First-principles data

formula & space group & case & theory & remark & result \\
\hline
an O vacancy near the interface of nitrided SiO2 on the polar faces of 4H-SiC & - & 2.3 Å into the amorphous SiO2 from interface 1, the Si face, (0001), of 4H-SiC against nitrided SiO2, total charge 0, reaction: among the atoms of Si-Si + HF, a step that breaks Si-Si and F-H and forms Si-H, Si-H and Si-F & HSE06 + transition-state theory with a kT/h prefactor & one path at one site in one model; a more direct path may be much lower; not checked against measurements & log10 k$_f$ (k$_f$ in s⁻¹, ZPE-corrected) at 125 °C -5.9; log10 k$_f$ (k$_f$ in s⁻¹, ZPE-corrected) at 400 °C 2.0; decadic logarithm of the ZPVE-corrected rate constant of the reverse reaction in s⁻¹ at 125 °C -3.7; decadic logarithm of the ZPVE-corrected rate constant of the reverse reaction in s⁻¹ at 400 °C 3.3 \\
zinc-blende InP & F-43m & Sn on In's site, in its lowest form at each charge & r²SCAN & - & charge-state +1 relaxation volume, Fermi level pinned to the valence band edge 1.9 Å³; relaxation volume ΔV$_{rel}$ of the +1 charge state, Fermi energy at the conduction band edge 15.6 Å³; dΔE_f/dε for (001) in-plane biaxial strain (positive in tension), q = +1, ε$_F$ = 0 at the VBM -7 meV/%; linear coefficient of E$_f$(ε) for uniaxial stress in the [110] direction, ε > 0 in tension, charge state +1, ε$_F$ at the VBM -4 meV/% \\
monoclinic HfO$_2$ & - & Ca–F complex (Ca$_{\mathrm{Hf}}$–F$_{\mathrm{i}}$), total magnetic moment 1 μB for q = -2 and 0 μB for q = -3, metastable configuration at q = -3 & r²SCAN & one charge is never the lowest (negative U); this method missed its lab check & transition level ε(2-/3-) measured from the VBM 1.59 eV; transition level ε(2-/3-) measured down from the CBM 3.00 eV \\
clean (10-10)-oriented GaN surface & - & surface Ga atom (bonded to 3 N, and to P of the adsorbate; 0.1 Å below the adsorbate-free surface's top heavy atom) beside intact adsorbed PH3, areal coverage of 1.01 per square nanometer & r2SCAN ΔSCF on r2SCAN+rVV10 geometries & its lab check passed, but had no case like this; its calibration, in a metal, may not carry over & BE(Ga 2p3/2) relative to E$_{vac}$ of the surface prior to adsorption (single-line experimental calibration) 1121.96 eV \\
unfunctionalized RuO$_2$(110) & - & ordered monolayer of C6H6O (R-OH → RO* + H*, R = phenyl, H* on a surface anion), packing density 5.1 molecules/nm², 2 per supercell & r2SCAN+rVV10 on rev-vdW-DF2 geometries & this kind of calculation missed its lab check; r2SCAN+rVV10's magnetism here may be an artefact; such changes were mostly too negative; without spin, though the layer may be magnetic & Φ$_{coated}$ − Φ$_{uncoated}$ -2.06 eV \\
MgO & - & Ga–Li complex (GaMg–LiMg), q = -1, S = 1/2, approximately C_2v symmetry & PBEsol on HSE06 geometries & this charge is never the stable one & total spin population on the Ga atoms 0.32 electrons; total spin population on the Li atoms 0.00 electrons; total spin population on the Mg atoms 0.16 electrons; total spin population on the O atoms 0.52 electrons \\
hydroxylated monoclinic ZrO2(-111), with 4.5 bridging OH per nm² & - & F atom (bonded to C; accepting an H bond from O; one of 3 alike) of intact adsorbed hexafluorobutadiene, coverage 0.75 per nm² & r2SCAN on r2SCAN+rVV10 geometries & - & F Bader charge (ground state) -0.68 e; peak-to-peak variation of the initial-state fluorine 1s shift among like atoms 0.79 eV \\
VN & P-6m2 & Ir migration by the vacancy mechanism, on N's site, paired with a vacancy of N & r²SCAN & this method missed its lab check; may not be converged with the cell's size; an upper bound & Q at fixed vacancy concentration 2.32 eV \\